Task: estimate the revTPSS result for a neutral chromium monovacancy (V(Cr)) in chromium monosilicide [P213] (periodic cell with 32 atoms).
Answer: near-Fermi-level density of states (DOS, window half-width ≈ 0.4 eV) 0.895 states/eV per atom

Task: estimate the PBE0+D3(BJ) result for the wurtzite silver monobromide (11-20) surface [P63mc] (4.4 Å slab).
Answer: calculated min. direct gap 4.148 eV
When bulk AgBr (phase not stated) is measured, the smallest direct gap is 4.44 eV (4.2 K, exciton peak plus binding energy, optical absorption).

Task: estimate the r²SCAN result for Al5P3Sb2 [Cm] (remark: doubtful).
Answer: conduction-band effective mass 0.35 mₑ

Task: estimate the PBE+D3(BJ) result for WMo2VS8 [Pmm2].
Answer: unit cell dimension a 3.150 Å, unit cell dimension b 11.88 Å and lattice constant c 5.461 Å